Computed values

With ωB97M-V//r²SCAN+rVV10, we obtain for PhSH adsorbed on amorphous SiO2 with 4.1 Si-CH3 per nm² (coverage 0.69 per nm², intact) (remark: not checked against measurements; one small patch, and a learned potential made the glass) an energy of adsorption, negative when adsorption is favorable of -0.86 eV. With ωB97M-V//r²SCAN+rVV10, we obtain for (3-aminopropyl)triethoxysilane adsorbed on hydroxylated monoclinic HfO2(-111), with 2.3 terminal OH and 2.3 bridging OH per nm² (coverage 0.76 per nm², intact) (remark: not checked against measurements; partly dissociated, with a bond stretched by over 18%; a bond of the surface opens) an energy of adsorption, negative when adsorption is favorable of -2.98 eV. Calculations on HfCl4 adsorbate on a fluorinated α-Al2O3(0001) slab, 15.3 bridging F atoms/nm² (coverage 0.73 per nm², intact) with RPA+rSE@PBEsol//r²SCAN+rVV10 (remark: not checked against measurements) yield an energy of adsorption, negative when adsorption is favorable of -0.31 eV. Calculations on HfCp(NMe2)3 adsorbed on Si(110), with one H on each top Si atom (coverage 0.80 per nm², intact) with ωB97M-V//r²SCAN+rVV10 (remark: not checked against measurements) yield an energy of adsorption, negative when adsorption is favorable of -0.75 eV.